Simulation summary

r²SCAN run on Al₃Ba [No. 51] finished: formation enthalpy = -0.24 eV/atom
r2SCAN+U run on Mn2ZrGe4O12 [P4/nbm] finished: formation enthalpy = -2.28 eV/atom
r²SCAN run on MgRhCuIn [F-43m] finished: formation enthalpy = -0.33 eV/atom
r²SCAN run on Pd6AuAl2 [Fmmm] finished: formation enthalpy = -0.56 eV/atom